When the junction between AlAs and Al0.5625Ga0.4375As0.6875P0.3125, strained to GaAs (001) is calculated with HSE06+SOC, the electron barrier from AlAs into Al0.5625Ga0.4375As0.6875P0.3125 is 0.075 eV, the hole barrier from AlAs into Al0.5625Ga0.4375As0.6875P0.3125 is -0.156 eV, the calculated bandgap of AlAs is 1.971 eV and the calculated bandgap of Al0.5625Ga0.4375As0.6875P0.3125 is 1.890 eV.
We ran a dielectric-dependent hybrid+SOC on the junction between PbSnO3 and LaLuO3, strained to PbSnO3 (001) (remark: this method failed a lab check: barrier for electrons) and found that its electron barrier from PbSnO3 into LaLuO3 is 3.432 eV.
When the junction between Ga0.6875Al0.3125As and Al0.9375In0.0625As, strained to Al0.25Ga0.75As (001) is calculated with HSE06+SOC, the electron barrier from Ga0.6875Al0.3125As into Al0.9375In0.0625As is -0.113 eV, the hole barrier from Ga0.6875Al0.3125As into Al0.9375In0.0625As is 0.328 eV, the calculated bandgap of Ga0.6875Al0.3125As is 1.714 eV and the calculated bandgap of Al0.9375In0.0625As is 1.929 eV.
We ran HSE06+SOC on the junction between Sn0.09375Si0.90625 and Ge0.21875Si0.78125, strained to Si (001) and found that its electron barrier from Sn0.09375Si0.90625 into Ge0.21875Si0.78125 is 0.095 eV, its hole barrier from Sn0.09375Si0.90625 into Ge0.21875Si0.78125 is 0.168 eV, its calculated bandgap of Sn0.09375Si0.90625 is 0.693 eV and its calculated bandgap of Ge0.21875Si0.78125 is 0.956 eV.
We ran a dielectric-dependent hybrid+SOC on the junction between BaZrO3 and LaLuO3, strained to LaInO3 (001) (remark: this method failed a lab check: barrier for electrons) and found that its electron barrier from BaZrO3 into LaLuO3 is 2.148 eV.
We ran HSE06+SOC on the junction between MgTe and CdTe0.5625Se0.4375, strained to CdTe (001) and found that its electron barrier from MgTe into CdTe0.5625Se0.4375 is -1.378 eV, its hole barrier from MgTe into CdTe0.5625Se0.4375 is -0.497 eV, its calculated bandgap of MgTe is 2.935 eV and its calculated bandgap of CdTe0.5625Se0.4375 is 1.060 eV.
We ran HSE06+SOC on the junction between AlSb0.375As0.625 and Al0.75In0.25As, strained to Al0.75In0.25As (001) and found that its electron barrier from AlSb0.375As0.625 into Al0.75In0.25As is 0.053 eV, its hole barrier from AlSb0.375As0.625 into Al0.75In0.25As is 0.412 eV, its calculated bandgap of AlSb0.375As0.625 is 1.464 eV and its calculated bandgap of Al0.75In0.25As is 1.929 eV.
We ran HSE06+SOC on the junction between In0.1875Al0.8125As0.4375P0.5625 and AlP0.3125As0.6875, strained to GaAs (001) and found that its electron barrier from In0.1875Al0.8125As0.4375P0.5625 into AlP0.3125As0.6875 is -0.045 eV, its hole barrier from In0.1875Al0.8125As0.4375P0.5625 into AlP0.3125As0.6875 is -0.031 eV, its calculated bandgap of In0.1875Al0.8125As0.4375P0.5625 is 2.006 eV and its calculated bandgap of AlP0.3125As0.6875 is 1.930 eV.
We ran a dielectric-dependent hybrid+SOC on the junction between β-Ga1.5In0.5O3 and β-Al1.25In0.5Ga0.25O3, strained to β-Al1.25In0.5Ga0.25O3 (010) and found that its electron barrier from β-Ga1.5In0.5O3 into β-Al1.25In0.5Ga0.25O3 is 0.915 eV, its calculated bandgap of β-Ga1.5In0.5O3 is 4.454 eV and its calculated bandgap of β-Al1.25In0.5Ga0.25O3 is 5.591 eV.
We ran a dielectric-dependent hybrid+SOC on SrSnO3/La0.5Y0.5Sc0.75Lu0.25O3 on PrScO3(001) (remark: this method failed a lab check: barrier for electrons) and found that its electron barrier from SrSnO3 into La0.5Y0.5Sc0.75Lu0.25O3 is 2.720 eV.
When the junction between GaAs and Al0.625Ga0.375As0.5625P0.4375, strained to GaAs (001) is calculated with HSE06+SOC, the electron barrier from GaAs into Al0.625Ga0.375As0.5625P0.4375 is 0.074 eV, the hole barrier from GaAs into Al0.625Ga0.375As0.5625P0.4375 is 0.500 eV, the calculated bandgap of GaAs is 1.304 eV and the calculated bandgap of Al0.625Ga0.375As0.5625P0.4375 is 1.878 eV.
We ran HSE06+SOC on the junction between Ga0.875Al0.125Sb and Al0.9375Ga0.0625As0.25Sb0.75, strained to InAs (001) and found that its electron barrier from Ga0.875Al0.125Sb into Al0.9375Ga0.0625As0.25Sb0.75 is 0.183 eV, its hole barrier from Ga0.875Al0.125Sb into Al0.9375Ga0.0625As0.25Sb0.75 is 0.488 eV, its calculated bandgap of Ga0.875Al0.125Sb is 0.733 eV and its calculated bandgap of Al0.9375Ga0.0625As0.25Sb0.75 is 1.404 eV.
We ran a dielectric-dependent hybrid+SOC on the junction between KTaO3 and KNbO3, strained to CaSnO3 (001) (remark: this method failed a lab check: barrier for electrons) and found that its electron barrier from KTaO3 into KNbO3 is -0.670 eV.
We ran HSE06+SOC on the junction between Mg0.375Cd0.625Te and Mg0.875Cd0.125Te, strained to CdTe (001) and found that its electron barrier from Mg0.375Cd0.625Te into Mg0.875Cd0.125Te is 0.477 eV, its hole barrier from Mg0.375Cd0.625Te into Mg0.875Cd0.125Te is 0.332 eV, its calculated bandgap of Mg0.375Cd0.625Te is 1.831 eV and its calculated bandgap of Mg0.875Cd0.125Te is 2.640 eV.
When Al0.5Ga0.5N/Al0.25Ga0.75N on GaN(0001) is calculated with HSE06+SOC, the electron barrier from Al0.5Ga0.5N into Al0.25Ga0.75N is -0.339 eV, the calculated bandgap of Al0.5Ga0.5N is 4.121 eV and the calculated bandgap of Al0.25Ga0.75N is 3.683 eV.
We ran HSE06+SOC on ZnSe/Zn0.5Mg0.5S0.75Te0.25 on GaAs(001) and found that its electron barrier from ZnSe into Zn0.5Mg0.5S0.75Te0.25 is 0.286 eV, its hole barrier from ZnSe into Zn0.5Mg0.5S0.75Te0.25 is 0.029 eV, its calculated bandgap of ZnSe is 2.318 eV and its calculated bandgap of Zn0.5Mg0.5S0.75Te0.25 is 2.633 eV.
We ran HSE06+SOC on the junction between Zn0.5625Mg0.4375S0.5Te0.5 and MgSe, strained to InP (110) and found that its electron barrier from Zn0.5625Mg0.4375S0.5Te0.5 into MgSe is 0.041 eV, its hole barrier from Zn0.5625Mg0.4375S0.5Te0.5 into MgSe is 1.112 eV, its calculated bandgap of Zn0.5625Mg0.4375S0.5Te0.5 is 2.380 eV and its calculated bandgap of MgSe is 3.533 eV.
We ran a dielectric-dependent hybrid+SOC on the junction between CaZrO3 and Bi0.5La0.5ScO3, strained to Bi0.5La0.5ScO3 (001) (remark: this method failed a lab check: barrier for electrons) and found that its electron barrier from CaZrO3 into Bi0.5La0.5ScO3 is -0.991 eV.
When In0.25Ga0.75As0.4375P0.5625/In0.6875Ga0.3125P on GaAs(110) is calculated with HSE06+SOC, the electron barrier from In0.25Ga0.75As0.4375P0.5625 into In0.6875Ga0.3125P is -0.024 eV, the hole barrier from In0.25Ga0.75As0.4375P0.5625 into In0.6875Ga0.3125P is 0.125 eV, the calculated bandgap of In0.25Ga0.75As0.4375P0.5625 is 1.592 eV and the calculated bandgap of In0.6875Ga0.3125P is 1.693 eV.
We ran a dielectric-dependent hybrid+SOC on K0.5Na0.5NbO3/Na0.5Ag0.5TaO3 on SrTiO3(001) (remark: this method failed a lab check: barrier for electrons) and found that its electron barrier from K0.5Na0.5NbO3 into Na0.5Ag0.5TaO3 is 0.842 eV.
We ran HSE06+SOC on the junction between Ge0.9375Si0.0625 and GaAs, strained to GaAs (110) (remark: this method failed a lab check: barrier for electrons) and found that its electron barrier from Ge0.9375Si0.0625 into GaAs is 0.031 eV.
When the junction between In0.1875Al0.375Ga0.4375N and GaN, strained to GaN (10−10) is calculated with HSE06+SOC, the electron barrier from In0.1875Al0.375Ga0.4375N into GaN is 0.103 eV, the calculated bandgap of In0.1875Al0.375Ga0.4375N is 3.220 eV and the calculated bandgap of GaN is 3.222 eV.
When the junction between In0.125Ga0.875As0.0625Sb0.9375 and InAs, strained to InAs (001) is calculated with HSE06+SOC, the electron barrier from In0.125Ga0.875As0.0625Sb0.9375 into InAs is -0.738 eV, the hole barrier from In0.125Ga0.875As0.0625Sb0.9375 into InAs is 0.612 eV, the calculated bandgap of In0.125Ga0.875As0.0625Sb0.9375 is 0.425 eV and the calculated bandgap of InAs is 0.300 eV.
We ran HSE06+SOC on the junction between Ga0.375In0.625P and Al0.4375In0.5625P, strained to InP (110) and found that its electron barrier from Ga0.375In0.625P into Al0.4375In0.5625P is 0.405 eV, its hole barrier from Ga0.375In0.625P into Al0.4375In0.5625P is 0.199 eV, its calculated bandgap of Ga0.375In0.625P is 1.205 eV and its calculated bandgap of Al0.4375In0.5625P is 1.809 eV.
We ran HSE06+SOC on the junction between Ga0.5625Al0.4375As and GaSb0.1875As0.8125, strained to In0.5625Ga0.4375P (110) and found that its electron barrier from Ga0.5625Al0.4375As into GaSb0.1875As0.8125 is -0.301 eV, its hole barrier from Ga0.5625Al0.4375As into GaSb0.1875As0.8125 is -0.514 eV, its calculated bandgap of Ga0.5625Al0.4375As is 1.815 eV and its calculated bandgap of GaSb0.1875As0.8125 is 1.000 eV.
When the junction between GaSb and Al0.5625Ga0.4375As0.0625Sb0.9375, strained to GaSb (001) is calculated with HSE06+SOC, the electron barrier from GaSb into Al0.5625Ga0.4375As0.0625Sb0.9375 is 0.385 eV, the hole barrier from GaSb into Al0.5625Ga0.4375As0.0625Sb0.9375 is 0.290 eV, the calculated bandgap of GaSb is 0.589 eV and the calculated bandgap of Al0.5625Ga0.4375As0.0625Sb0.9375 is 1.264 eV.
When the junction between In0.0625Al0.9375As0.4375Sb0.5625 and In0.1875Ga0.8125As0.75Sb0.25, strained to InP (001) is calculated with HSE06+SOC, the electron barrier from In0.0625Al0.9375As0.4375Sb0.5625 into In0.1875Ga0.8125As0.75Sb0.25 is -0.711 eV, the hole barrier from In0.0625Al0.9375As0.4375Sb0.5625 into In0.1875Ga0.8125As0.75Sb0.25 is -0.201 eV, the calculated bandgap of In0.0625Al0.9375As0.4375Sb0.5625 is 1.467 eV and the calculated bandgap of In0.1875Ga0.8125As0.75Sb0.25 is 0.555 eV.
We ran HSE06+SOC on the junction between Ge0.375Si0.625 and Ge0.125Si0.875, strained to Si (001) and found that its electron barrier from Ge0.375Si0.625 into Ge0.125Si0.875 is -0.093 eV, its hole barrier from Ge0.375Si0.625 into Ge0.125Si0.875 is 0.259 eV, its calculated bandgap of Ge0.375Si0.625 is 0.856 eV and its calculated bandgap of Ge0.125Si0.875 is 1.022 eV.
We ran HSE06+SOC on the junction between MgTe0.25S0.75 and Cd0.3125Hg0.6875S, strained to InP (001) and found that its electron barrier from MgTe0.25S0.75 into Cd0.3125Hg0.6875S is -2.133 eV, its hole barrier from MgTe0.25S0.75 into Cd0.3125Hg0.6875S is -0.141 eV, its calculated bandgap of MgTe0.25S0.75 is 3.087 eV and its calculated bandgap of Cd0.3125Hg0.6875S is 0.813 eV.
When the junction between KTaO3 and BiSc0.75Al0.25O3, strained to BiSc0.75Al0.25O3 (001) is calculated with a dielectric-dependent hybrid+SOC (remark: this method failed a lab check: barrier for electrons), the electron barrier from KTaO3 into BiSc0.75Al0.25O3 is 0.466 eV.
When the junction between Al0.25Ga0.75As0.125P0.875 and AlP, strained to Al0.6875Ga0.3125P (110) is calculated with HSE06+SOC, the electron barrier from Al0.25Ga0.75As0.125P0.875 into AlP is -0.457 eV, the hole barrier from Al0.25Ga0.75As0.125P0.875 into AlP is 0.562 eV, the calculated bandgap of Al0.25Ga0.75As0.125P0.875 is 2.133 eV and the calculated bandgap of AlP is 2.238 eV.
When the junction between InAs and In0.5625Al0.125Ga0.3125As0.25Sb0.75, strained to GaSb (001) is calculated with HSE06+SOC, the electron barrier from InAs into In0.5625Al0.125Ga0.3125As0.25Sb0.75 is 0.663 eV, the hole barrier from InAs into In0.5625Al0.125Ga0.3125As0.25Sb0.75 is -0.551 eV, the calculated bandgap of InAs is 0.263 eV and the calculated bandgap of In0.5625Al0.125Ga0.3125As0.25Sb0.75 is 0.375 eV.